Calculated properties

| Compound | Space group | Functional | Remark | Energy required to release solid Se [eV atom⁻¹] |
|---|---|---|---|---|
| monoclinic YCaKSe3 | P21/m | r2SCAN+rVV10 | the crystal is unstable | 4.02 |
| AgTaSe3 | Cmcm | r2SCAN+D4 | the crystal is unstable | -0.02 |